Simulation summary

Σ5 (310)[001] symmetric tilt coincidence-site-lattice boundary in CsCl-type RuAl with Zn occupying the Al site, solute concentration at the boundary of 1 atom/0.84 nm²; DFT (PBEsol) (remark: not checked against measurements); energy of the solute at its most stable segregation site minus that on a substitutional site in bulk RuAl -0.67 eV